First-principles data

Task: estimate the HSE06 with spin–orbit coupling result for valence-band holes in monoclinic K$_3$Na$_2$LiTeO$_6$ (space group No. 9) (remark: The holes are so heavy that they may hop rather than move in bands, which the calculation assumes).
Answer: thermoelectric power at 600 K and a carrier density of 1e+18 cm⁻³ 811 μV/K, thermoelectric power at 600 K and a carrier density of 1e+19 cm⁻³ 613 μV/K, thermoelectric power at 600 K and a carrier density of 1e+20 cm⁻³ 414 μV/K and thermoelectric power at 600 K and a carrier density of 1e+21 cm⁻³ 218 μV/K

Task: estimate the r2SCAN and HSE06 result for trigonal MgRu$_2$O$_6$ (space group No. 162).
Answer: electronic part of the relative permittivity (ε$_{el}$) 7.75, ε$_{ion}$ 19.8, optical refractive index 2.78, birefringence δ 0.997, below-gap reflectance 0.222 and electronic polarisability 16.3 Å³ per formula unit

Task: estimate the r2SCAN and r2SCAN+rVV10 result for hexagonal KSnSb (space group No. 186).
Answer: wavenumber of the highest-lying longitudinal polar phonon 178 cm⁻¹

Q: What does r²SCAN give for La4SiO8 (space group Pnma)?
A: The wavenumber of the most intense infrared band is 289 cm⁻¹, the intensity of the strongest IR band is 1573 km/mol, the total intensity of the IR-active modes is 11343 km/mol and the wavenumber of the highest-lying longitudinal polar phonon is 904 cm⁻¹.

Task: estimate the HSE06 with spin–orbit coupling result for HgCd2Te3 (space group Cc).
Answer: intrinsic Seebeck coefficient at 600 K with DOS scattering -590 μV/K and intrinsic Seebeck coefficient at 900 K with DOS scattering -388 μV/K

Task: estimate the r2SCAN+rVV10 result for HfSeS (space group P21/m) (remark: without LO-TO splitting).
Answer: top zone-centre optical mode 313 cm⁻¹

Task: estimate the r2SCAN with spin–orbit coupling result for holes in Ag5(PO4)Se (space group P4/nmm) (remark: The undoped crystal's own electrons and holes change the coefficient by 10 μV/K or more up to 10¹⁸ per cm³ at 600 K and up to 10¹⁹ at 900 K, and the second set's often at heavier doping and lower temperature too. Those values hang on the gap, and on giving electrons and holes the same relaxation time. r2SCAN usually makes a gap too narrow. HSE06 gives these bands a gap of 1.34 eV).
Answer: thermoelectric power at 900 K and a carrier density of 1e+18 cm⁻³ 17 μV/K, thermoelectric power at 900 K and a carrier density of 1e+19 cm⁻³ 440 μV/K, thermoelectric power at 900 K and a carrier density of 1e+20 cm⁻³ 325 μV/K and thermoelectric power at 900 K and a carrier density of 1e+21 cm⁻³ 142 μV/K

Q: What does HSE06 with spin–orbit coupling give for conduction electrons in 2H-CuInO$_2$ (space group No. 194)?
A: The thermoelectric power at 300 K and a carrier density of 1e+18 cm⁻³ is -392 μV/K, the thermoelectric power at 300 K and a carrier density of 1e+19 cm⁻³ is -202 μV/K and the thermoelectric power at 300 K and a carrier density of 1e+20 cm⁻³ is -66 μV/K.

Q: What does r2SCAN with spin–orbit coupling give for monoclinic Ag$_2$CdSiTe$_2$Se$_2$ (space group No. 5) (remark: The undoped crystal's own electrons and holes change the coefficient by 10 μV/K or more up to 10¹⁹ per cm³ at 900 K, and the second set's often at heavier doping and lower temperature too. Those values hang on the gap, and on giving electrons and holes the same relaxation time. r2SCAN usually makes a gap too narrow. HSE06 gives these bands a gap of 1.18 eV)?
A: The n$_i$ at 600 K is 1.4e+16 per cm³ and the n$_i$ at 900 K is 3.5e+17 per cm³.

Task: estimate the r2SCAN with spin–orbit coupling result for cubic GaAl$_3$As$_4$ (space group No. 215).
Answer: intrinsic thermopower at 900 K -333 μV/K

Q: What does r2SCAN+U and HSE06 give for monoclinic Ca$_2$CrAsO$_6$ (space group No. 11)?
A: The ε(0) is 53.7.

Q: What does r2SCAN+rVV10 give for tetragonal NdTeCl (space group No. 129) (at a temperature of 600 K)?
A: The cubic anharmonic force as a percentage of the harmonic force at classical thermal displacements is 23, the four-phonon percentage of the total scattering rate of heat-carrying phonons is 13 and the 100 × κ$_C$/(κ$_P$ + κ$_C$) is 7.